Simulation summary

With detailed balance with unit sticking on optB88-vdW//rev-vdW-DF2, we obtain for Al(C2H5)2(hfac) adsorbed on Al/Cu-terminated η2-CuAl(001) (axes b < c < a) (hfac: hexafluoroacetylacetonate) (remark: the same calculation in rev-vdW-DF2 missed its lab check on binding energies) a log10 of the rate constant for desorption in s⁻¹ at 200 °C of -13.1, a log10 of the rate constant for desorption in s⁻¹ at 300 °C of -7.3 and a log10 of the rate constant for desorption in s⁻¹ at 400 °C of -3.3.
With detailed balance with unit sticking on r²SCAN+rVV10//rev-vdW-DF2, we obtain for Al(MeCp)I2 adsorbed on Al-terminated D023-ZrAl3(110) (remark: the same calculation in rev-vdW-DF2 missed its lab check on binding energies; some starts fell apart, so it may be short-lived) a log10 of the rate constant for desorption in s⁻¹ at 200 °C of -7.4, a log10 of the rate constant for desorption in s⁻¹ at 300 °C of -3.0 and a log10 of the rate constant for desorption in s⁻¹ at 400 °C of 0.0.
Calculations on AlCp adsorbed on Al-terminated NiAl(100) with detailed balance with unit sticking on rev-vdW-DF2 (remark: this method missed its lab check on binding energies; an adsorbate's ring lies on the surface, and has nearly left its metal) yield a log10 of the rate constant for desorption in s⁻¹ at 200 °C of -9.3, a log10 of the rate constant for desorption in s⁻¹ at 300 °C of -4.5 and a log10 of the rate constant for desorption in s⁻¹ at 400 °C of -1.2.
Calculations on Ni(acac)2 adsorbed on Ni/Si-terminated NiSi(010) (axes b < a < c) (acac: acetylacetonate) with detailed balance with unit sticking on rev-vdW-DF2 (remark: this method missed its lab check on binding energies) yield a log10 of the rate constant for desorption in s⁻¹ at 200 °C of -20.8, a log10 of the rate constant for desorption in s⁻¹ at 300 °C of -13.8 and a log10 of the rate constant for desorption in s⁻¹ at 400 °C of -9.0.
Calculations on adsorbed Al(CH$_3$)$_2$F on Pt(111) with detailed balance with unit sticking on optB88-vdW//rev-vdW-DF2 (remark: the same calculation in rev-vdW-DF2 missed its lab check on binding energies; a bond is so stretched that an adsorbate may be little more than its pieces) yield a log10 of the rate constant for desorption in s⁻¹ at 200 °C of -5.2, a log10 of the rate constant for desorption in s⁻¹ at 300 °C of -1.1 and a log10 of the rate constant for desorption in s⁻¹ at 400 °C of 1.7.
Calculations on H$_2$O adsorbed on RuAl(110) exposing both Al and Ru atoms with detailed balance with unit sticking on RPBE//rev-vdW-DF2 (remark: the same calculation in rev-vdW-DF2 missed its lab check on binding energies) yield a log10 of the rate constant for desorption in s⁻¹ at 200 °C of 13.6, a log10 of the rate constant for desorption in s⁻¹ at 300 °C of 13.7 and a log10 of the rate constant for desorption in s⁻¹ at 400 °C of 13.8.
With detailed balance with unit sticking on RPBE//rev-vdW-DF2, we obtain for Al-terminated Ni$_2$Al$_3$(10$\bar{1}$1) slab carrying adsorbed Al(N(CH$_3$)$_2$)Cl$_2$ (remark: the same calculation in rev-vdW-DF2 missed its lab check on binding energies) a log10 of the rate constant for desorption in s⁻¹ at 200 °C of 0.1, a log10 of the rate constant for desorption in s⁻¹ at 300 °C of 3.2 and a log10 of the rate constant for desorption in s⁻¹ at 400 °C of 5.4.
Calculations on Ir(C$_2$H$_4$)$_2$(acac) on Ir(100) (acac: acetylacetonate) with detailed balance with unit sticking on optB88-vdW//rev-vdW-DF2 (remark: the same calculation in rev-vdW-DF2 missed its lab check on binding energies) yield a log10 of the rate constant for desorption in s⁻¹ at 200 °C of -17.1, a log10 of the rate constant for desorption in s⁻¹ at 300 °C of -10.6 and a log10 of the rate constant for desorption in s⁻¹ at 400 °C of -6.1.
With detailed balance with unit sticking on r²SCAN+rVV10//rev-vdW-DF2, we obtain for HCOOH adsorbed on Rh(100) (remark: the same calculation in rev-vdW-DF2 missed its lab check on binding energies) a log10 of the rate constant for desorption in s⁻¹ at 200 °C of 6.1, a log10 of the rate constant for desorption in s⁻¹ at 300 °C of 7.8 and a log10 of the rate constant for desorption in s⁻¹ at 400 °C of 9.0.
With detailed balance with unit sticking on optB88-vdW//rev-vdW-DF2, we obtain for Mo(PF$_3$)$_6$ on Si-terminated Mo$_5$Si$_3$(110) (remark: the same calculation in rev-vdW-DF2 missed its lab check on binding energies) a log10 of the rate constant for desorption in s⁻¹ at 200 °C of 11.0, a log10 of the rate constant for desorption in s⁻¹ at 300 °C of 12.0 and a log10 of the rate constant for desorption in s⁻¹ at 400 °C of 12.8.
Calculations on SiCl$_3$I adsorbed on Ti$_5$Si$_3$(0001) exposing both Si and Ti atoms with detailed balance with unit sticking on rev-vdW-DF2 (remark: this method missed its lab check on binding energies; the program warned about an electronic state) yield a log10 of the rate constant for desorption in s⁻¹ at 200 °C of -10.2, a log10 of the rate constant for desorption in s⁻¹ at 300 °C of -5.5 and a log10 of the rate constant for desorption in s⁻¹ at 400 °C of -2.3.
Calculations on CH3Br adsorbed on Sc/Si-terminated ScSi(010) (axes c < a < b) with detailed balance with unit sticking on r²SCAN+rVV10//rev-vdW-DF2 (remark: the same calculation in rev-vdW-DF2 missed its lab check on binding energies) yield a log10 of the rate constant for desorption in s⁻¹ at 200 °C of 7.7, a log10 of the rate constant for desorption in s⁻¹ at 300 °C of 8.9 and a log10 of the rate constant for desorption in s⁻¹ at 400 °C of 9.7.
Calculations on CH$_3$CH$_2$NHCH$_3$ adsorbed on CoSi$_2$(110) exposing both Co and Si atoms with detailed balance with unit sticking on rev-vdW-DF2 (remark: this method missed its lab check on binding energies) yield a log10 of the rate constant for desorption in s⁻¹ at 200 °C of 5.2, a log10 of the rate constant for desorption in s⁻¹ at 300 °C of 7.2 and a log10 of the rate constant for desorption in s⁻¹ at 400 °C of 8.6.
Calculations on CF$_2$CCHC(CF$_2$)OH on the θ-CuAl$_2$(101) surface terminated by Al and Cu with detailed balance with unit sticking on RPBE//rev-vdW-DF2 (remark: the same calculation in rev-vdW-DF2 missed its lab check on binding energies) yield a log10 of the rate constant for desorption in s⁻¹ at 200 °C of 10.2, a log10 of the rate constant for desorption in s⁻¹ at 300 °C of 11.8 and a log10 of the rate constant for desorption in s⁻¹ at 400 °C of 12.8.
With detailed balance with unit sticking on RPBE//rev-vdW-DF2, we obtain for SiBr3I adsorbed on Si-terminated HfSi(210) (axes b < c < a) (remark: the same calculation in rev-vdW-DF2 missed its lab check on binding energies; an adsorbate has partly split; a pose with a barely broken bond is lower; some starts fell apart, so it may be short-lived) a log10 of the rate constant for desorption in s⁻¹ at 200 °C of 4.2, a log10 of the rate constant for desorption in s⁻¹ at 300 °C of 6.2 and a log10 of the rate constant for desorption in s⁻¹ at 400 °C of 7.6.
With detailed balance with unit sticking on rev-vdW-DF2, we obtain for SiH3Br adsorbed on Si/Ti-terminated C54-TiSi2(131) (axes a < b < c) (remark: this method missed its lab check on binding energies; some starts fell apart, so it may be short-lived) a log10 of the rate constant for desorption in s⁻¹ at 200 °C of -1.1, a log10 of the rate constant for desorption in s⁻¹ at 300 °C of 1.9 and a log10 of the rate constant for desorption in s⁻¹ at 400 °C of 4.0.